NASICON-type AgHf2P3O12 / r2SCAN / principal component of the electric field gradient at the phosphorus site: 0.40 ×10²¹ V/m² / asymmetry parameter of the electric field gradient at P: 0.33
Sr2Ir4Ga3Ge (P-4m2) / r2SCAN / ρλ product along the least favorable axis: 37.1 ×10⁻¹⁶ Ω m²
intermetallic Y2Pt3Ga5 (Cmc21, orthorhombic) / r2SCAN / partial DOS of Y 4d states at EF per eV and Y atom: 0.58 / partial DOS of Pt 5d states at EF per eV and Pt atom: 0.21 / partial DOS of Ga 4s states at EF per eV and Ga atom: 0.050 / partial DOS of Ga 4p states at EF per eV and Ga atom: 0.34
C6H6LaNO8S (P-1, triclinic) / HSE06 / computed direct gap Eg^dir: 4.11 eV / computed band gap in the presence of spin-orbit coupling: 4.11 eV
zirconium rhodium iridium silicide (Zr2RhIr3Si4) (P-4m2, tetragonal) / HSE06 / computed band gap: 0.0 eV
Rb2SrThS4 (P2/m) / r2SCAN+rVV10 / E above hull: 1 meV atom⁻¹ / cohesive energy per atom: 4.87 eV atom⁻¹ / crystal density: 4.27 g/cc / formation energy with SOC: -2.086 eV atom⁻¹
cesium cobalt sulfide (CsCoS2) (C2/m, monoclinic) / r2SCAN+rVV10 / E_f: -0.9 eV atom⁻¹
titanium germanide (Ti5Ge3) (I4/mcm, tetragonal) / r2SCAN / number of electrons per f.u. not assigned to any atom: 0.02
cobalt nickel antimonide (Co2NiSb6) (P-31m, trigonal) / r2SCAN / modulus of the nickel nuclear quadrupole coupling e²Qq/h: 9.49 MHz / maximum nickel nuclear quadrupole resonance (NQR) frequency: 4.75 MHz / principal component of the electric field gradient at the antimony site: 21.6 ×10²¹ V/m² / asymmetry parameter of the electric field gradient at Sb: 0.21 / modulus of the antimony nuclear quadrupole coupling e²Qq/h: 284 MHz / maximum antimony nuclear quadrupole resonance (NQR) frequency: 84.3 MHz
ScCoBC (P4/nmm) / r2SCAN / largest magnetic moment from the spin density integrated over an atomic sphere: 1.34 Bohr magnetons
gadolinium orthoferrite (GdFeO3) (Pnma, orthorhombic) / r2SCAN+U / NN Fe–O separation: 2.01 Å / NN Gd–O separation: 2.28 Å
cobalt iridium germanide (CoIrGe4) (P4/mmm, tetragonal) / r2SCAN / ε1 at 633 nm: -3.3 / Im(ε) at 633 nm: 16
lithium scandium niobium nitride (LiSc2NbN4) (Fmm2, orthorhombic) / r2SCAN shifted to the HSE06 gap / refractive index for 589 nm light polarised parallel to the a-axis: 3.36 / refractive index for 589 nm light polarised parallel to the b-axis: 3.10 / refractive index along the c axis at 589 nm: 3.17
jadeite (AlNaSi2O6) (C2/c, monoclinic) / r2SCAN / VB1–VB2 splitting: 0.00 eV
SrCu3Hf4O12 (Im-3) / HSE06 / maximum magnitude of the atomic-sphere moment μ(Cu): 0.74 Bohr magnetons
cesium beryllium vanadium chloride (CsBe2VCl8) (R-3, rhombohedral) / r2SCAN+U+rVV10 / depth of the opposite-spin VBM below the overall VBM: 0.19 eV / fully spin-polarised energy range at the bottom of the conduction band: 1.29 eV
strontium tin germanide (Sr5SnGe2) (I4/mcm, tetragonal) / r2SCAN / L*: 74 / CIE a*: -2 / CIELAB b*: -4 / colour coordinate C* (CIELAB): 5
intermetallic Ta3Fe (P4/mmm, tetragonal) / r2SCAN / avg. Bader charge (Ta): 0.26 e / avg. Bader charge (Fe): -0.77 e
Cu2O5Se (C2/c, monoclinic) / r2SCAN / E_f: -0.6 eV atom⁻¹
MnRh2Ir (P4/mmm) / r2SCAN / absorption cross section per unit volume of a small sphere in water from 400 to 700 nm: 8.8 μm²/μm³ / absorption cross section per unit volume of a small sphere in water from 700 to 1350 nm: 2.3 μm²/μm³
BaCoAgP (P4/nmm) / r2SCAN / barium 5p occupation number per atom: 6.0 / centroid of the occupied Ba 5p PDOS (EF = 0): -14.07 eV / cobalt 3d occupation number per atom: 8.0 / centroid of the occupied Co 3d PDOS (EF = 0): -2.19 eV / silver 4d occupation number per atom: 9.9 / centroid of the occupied Ag 4d PDOS (EF = 0): -4.74 eV
CsAmS2 (R-3m) / r2SCAN+rVV10 / compression modulus: 42 GPa
V4Pb3O3F19 (Cc, monoclinic) / r2SCAN+U / lead 6s occupation number per atom: 1.9 / band center ε_6s − E_VBM of occupied Pb states: -5.42 eV / lead 6p occupation number per atom: 0.6 / band center ε_6p − E_VBM of occupied Pb states: -4.85 eV / vanadium 3d occupation number per atom: 2.7 / band center ε_3d − E_VBM of occupied V states: -4.66 eV
indium silicide (InSi23) (Pm-3n, cubic) / r2SCAN / nearest-neighbour spacing d(Si–Si): 2.35 Å / NN In–Si separation: 3.25 Å
zirconium vanadium selenide (ZrVSe4) (C2/m, monoclinic) / r2SCAN+rVV10 / ρλ product along the least favorable axis: 119 ×10⁻¹⁶ Ω m² / spin polarisation of the current: 30 %
intermetallic TiAgSn (P63/mmc, hexagonal) / r2SCAN / principal component of the electric field gradient at the titanium site: -5.39 ×10²¹ V/m² / asymmetry parameter of the electric field gradient at Ti: 0.15 / modulus of the titanium nuclear quadrupole coupling e²Qq/h: 32.2 MHz / maximum titanium nuclear quadrupole resonance (NQR) frequency: 6.88 MHz / principal component of the electric field gradient at the silver site: 1.88 ×10²¹ V/m² / asymmetry parameter of the electric field gradient at Ag: 0.24
Ba3GeS5 (I4/mcm, tetragonal) / r2SCAN+rVV10 / avg. Bader charge (Ba): 1.50 e / avg. Bader charge (Ge): 1.46 e / avg. Bader charge (S): -1.19 e
zinc iron fluoride (ZnFeF5) (P-1, triclinic) / r2SCAN+U shifted to the HSE06 gap / photon energy hν at the 1 per micron onset of direct absorption: 4.70 eV / computed excess of the optical onset over the energy gap: 0.10 eV / photon energy hν at the 10 per micron onset of direct absorption: 5.91 eV / α_dir(589 nm): 0.00 per μm / ideal PCE at 0.5 μm absorber thickness (direct transitions only): 0.0 %
SrNa2GeS4 (R3c, rhombohedral) / r2SCAN / basal-plane hole effective mass: 5.1 m0 / hole effective mass along c: 3.2 m0
intermetallic Mo2CoNi (Pmm2, orthorhombic) / r2SCAN / E_f: 0.1 eV atom⁻¹
calcium yttrium vanadium oxide (Ca3YV4O12) (Pm, monoclinic) / r2SCAN+U / modulus of rigidity (G): 104 GPa / Young modulus: 265 GPa / Poisson coefficient: 0.27 / crystal density: 4.63 g/cc / bulk modulus B: 194 GPa / universal anisotropy index A^U: 0.10
rubidium gold antimonide (Rb3Au3Sb2) (R-3m, rhombohedral) / r2SCAN+rVV10 / avg. Bader charge (Rb): 0.77 e / avg. Bader charge (Au): -0.52 e / avg. Bader charge (Sb): -0.36 e